Simulation summary

ωB97M-V/SMD//B3LYP-D4 run on intermediate in the aqueous cleavage of the Si-C bond of Si(OH)3-CH3 (a cluster model of a low-k organosilicate) by HF, 4 further explicit waters, etchant at 1 mol/L, associative path; at this point: adduct finished: WBI of the Si–C bond to the leaving group = 0.78, charge of the central Si in Knizia's intrinsic atomic orbital scheme = 1.84 e, IAO charge q(C) of the leaving atom = -0.93 e, new-bond Si–F Wiberg index = 0.50
ωB97M-V/SMD//B3LYP-D4 run on the intermediate in the aqueous cleavage of the Si-C bond of Si(OH)3-CH3 (a cluster model of a low-k organosilicate) by HF2⁻, 1 further explicit water, etchant at 1 mol/L, associative path; at this point: adduct finished: WBI of the Si–C bond to the leaving group = 0.75, charge of the central Si in Knizia's intrinsic atomic orbital scheme = 1.83 e, IAO charge q(C) of the leaving atom = -0.94 e, new-bond Si–F Wiberg index = 0.45